Simulation summary

According to r2SCAN with HSE06 band edges, a Cu vacancy in 2H-CuAlO₂ (P6₃/mmc, hexagonal) (in the growth that favours it most) has a defect formation enthalpy with the Fermi energy at midgap of 0.21 eV. According to r2SCAN+rVV10 with HSE06 band edges, S at the As position in As1 Sr1 (P6̄2m, hexagonal) (site 4h at 1/3 2/3 0.21, in the growth that favours it most) (remark: further charges may be stable) has a defect formation energy at the valence band maximum (q = +1) of 1.28 eV, a defect formation energy at the valence band maximum (q = 0) of 0.99 eV and a defect formation energy at the valence band maximum (q = -1) of 1.20 eV.